Calculated properties

r²SCAN predicts that the barium silicide Ba3Si4 (space group Immm) has an interband ε2 at 0.5 eV of 24, an interband ε2 at 0.75 eV of 24, an interband ε2 at 1 eV of 22, an interband ε2 at 1.25 eV of 12, an interband ε2 at 1.5 eV of 8.4 and an interband ε2 at 2 eV of 6.7.
HSE06 gives Ca4Bi2Te (space group I-42d) a calculated electronic band gap of 1.71 eV.
r²SCAN gives La4Ni2Pd5 intermetallic (space group P2/m) an interband ε2 at 3 eV of 14 and an interband ε2 at 5 eV of 8.0.
r²SCAN predicts that Mg6Ga2Al intermetallic (space group C2/m) has a C46 of 1.2 GPa.
r²SCAN predicts that MgHf2Ag intermetallic (space group P4mm) has a density of states at the Fermi level with spin-orbit coupling of 0.32 per eV per atom.
HSE06 gives BiCsGeTe3 (space group P2_1/m) a calculated electronic band gap of 1.16 eV.
r²SCAN gives SnSb3As (space group Cc) a non-SOC r2SCAN band gap of 0.37 eV.
r²SCAN predicts that Zr3Cu4Sn4 intermetallic (space group Immm) has an interband ε2 at 0.5 eV of 40, an interband ε2 at 0.75 eV of 26, an interband ε2 at 1 eV of 21, an interband ε2 at 1.25 eV of 17, an interband ε2 at 1.5 eV of 18 and an interband ε2 at 2 eV of 23.
r²SCAN predicts that the calcium gold germanide Ca2AuGe3 (space group Fmmm) has an average Bader volume of Ca of 14.6 Å³, an average Bader volume of Au of 29.8 Å³ and an average Bader volume of Ge of 25.6 Å³.
r2SCAN+U predicts that NpF4 (space group C2/c) has a calculated electronic band gap of 2.36 eV.
r2SCAN+rVV10 predicts that C8H7CoNO5 (space group P-1) has an energy separation to the next valence band of the same spin of 0.06 eV.
r²SCAN predicts that the iridium vanadium silicide Ir2VSi (space group P4/mmm) has a volume-normalised absorption cross-section of a small spherical particle in water over 400–700 nm of 8.5 μm²/μm³ and a volume-normalised absorption cross-section of a small spherical particle in water over 700–1350 nm of 5.9 μm²/μm³.
r2SCAN+SOC predicts that the calcium cadmium uranium sulfide Ca2CdUS6 (space group R3) has a spin-splitting energy ΔE (VB) of 31 meV, a SOC-induced conduction-band spin splitting of 23 meV and a conduction band spin splitting parameter αc of 0.07 eV Å.
r²SCAN predicts that VNiGa intermetallic (space group P6_3/mmc) (remark: metallic, and in good metals electrons carry most of the heat) has a K/G of 2.09, a longitudinal sound velocity of 5.76 km s⁻¹, a shear-wave speed cs of 3.11 km s⁻¹, a mean sound velocity vm of 3.48 km s⁻¹, a TD of 442 K and a κL,min of 1.2 W/(m·K).
r²SCAN gives LiPbYF6 (space group P-31c) a mh (∥ ab) of 2.1 mₑ and a mh* (∥ c) of 1.1 mₑ.
r2SCAN+rVV10 predicts that the sodium thallium mercury chloride Na3Tl3HgCl8 (space group R-3m) has a formation enthalpy of -1.48 eV/atom.